r2SCAN gives an O atom (bonded to 3 In and 1 Zn; 2.70 Å from the defect) at an O vacancy (charge +2; the missing O was bonded to 3 In and 1 Zn; nearest metals In at 2.2 Å, In at 2.4 Å, Zn at 2.5 Å, In at 2.5 Å and Zn at 3.1 Å) in non-crystalline InGaZnO4 (remark: not checked against measurements; a learned potential made the glass; without the cell's charged background, about 0.2 eV higher per unit of positive charge; with the core hole its sign may differ) an initial-state O 1s binding-energy shift (relative to its element's mean in the defect-free film) of 0.50 eV and an initial-state O 1s binding-energy shift (relative to the same atom without the defect) of 0.63 eV.